First-principles data

At the r2SCAN+U level, K$_{2}$Co$_{2}$PaO$_{6}$ (potassium cobalt protactinium oxide) [P1, No. 1] shows a m*$_{DOS}$ (electrons) of 11 m₀, a conduction band effective density of states N$_{c}$ at 300 K of 9.3e+20 cm⁻³, an E(next same-spin CB) − E(lowest CB) of 0.01 eV, an energy of the opposite-spin conduction band minimum above the CBM of 1.37 eV, a m$_{h}$* of 5.3 m₀ and a DOS effective mass m*$_{DOS}$ (holes) of 5.9 m₀.